Calculated properties

Within DFT (r2SCAN), a Si dangling bond (backed by two Si and one Ge, a centre of the Pb family) with added Cl near the interface of SiO2 on Si0.75Ge0.25(001) strained to Si (0.9 Å into the Si0.75Ge0.25 from interface 1) (remark: one site in one model; shallow levels aren't counted; a lower structure may be missing) is found to have a thermodynamically stable charge state for all Fermi levels in the Si0.75Ge0.25 gap of 0.00 e.